| Compound | Symmetry | Theory | ΔEf [eV/atom] | measured |
|---|---|---|---|---|
| La2CoGaO6 | R-3 | r2SCAN+rVV10 | -2.84 | - |
| tetragonal Ti4GeSb2 | I4/mcm | r2SCAN | -0.61 | - |
| orthorhombic ZrTe5 | Cmcm | r2SCAN+D4 | -0.58 | - |
| monoclinic GaLaSe2 | Pm | HSE06 | -1.57 | - |
| Ti3N | P63/mmc | r2SCAN | -1.02 | - |
| Na2Mg2(SO4)3 | C2/c | r2SCAN | -2.07 | - |
| monoclinic AgOCN | P21/m | optB86b-vdW | -0.27 | formation enthalpy -88.3 kJ/mol, or -0.229 eV/atom (298.15 K) |
| tetragonal Th3BiTe2 | P4/mmm | r2SCAN+rVV10 | -1.09 | - |
| NaV3O7 | C2 | r2SCAN+U | -2.43 | - |
| monoclinic Au7Pd2 | C2/m | r2SCAN | -0.09 | - |
| orthorhombic BiSrO2I | Cmcm | rev-vdW-DF2 | -1.96 | - |
| CdSe | P6222 | HSE06+D3 | -0.63 | CdSe (P63mc): formation enthalpy -144.8 kJ/mol |
| orthorhombic NiCoMg | Cmcm | r2SCAN | -0.07 | - |
| LuPdIn | P-62m | r2SCAN | -0.86 | - |
| tetragonal AlInAg2Se4 | I-4 | r2SCAN | -0.64 | - |
| monoclinic CrMnF5 | C2/c | r2SCAN+U | -2.99 | - |
| monoclinic InBiS3 | P21/m | r2SCAN+rVV10 | -0.59 | - |
| SrIr3B2 | P6/mmm | r2SCAN | -0.57 | - |
| cubic Tl2B12H12 | Fm-3 | r2SCAN+rVV10 | -0.22 | - |
| orthorhombic MoTi | Cmmm | PBEsol | -0.09 | - |
| CaCdO2 | P4/mmm | r2SCAN0 | -2.24 | - |
| orthorhombic Sc2Ba2O5 | Pbam | r2SCAN | -3.43 | - |
| monoclinic Ir2Mn | Cm | r2SCAN | -0.28 | - |
| hexagonal GaHf4C2 | P63/mmc | r2SCAN | -0.81 | - |
| cubic Al4GdCa | F-43m | r2SCAN | -0.45 | - |
| orthorhombic Mg4Se3S | Pmm2 | r2SCAN+rVV10 | -1.49 | - |